DFT results

formula & system & theory & remark & ε(+2/+1) above the β-Ga$_2$O$_3$ valence band maximum [eV] \\
\hline
oxygen vacancy close to the interface between amorphous Al$_2$O$_3$ and ($\bar{2}$01) β-Ga$_2$O$_3$ & 1.1 Å from interface 1 on the amorphous Al$_2$O$_3$ side & HISS & one site in one model; a metastable level in HSE06; a lower structure may be missing; the same calculation in HSE06 missed its lab check & 4.53 \\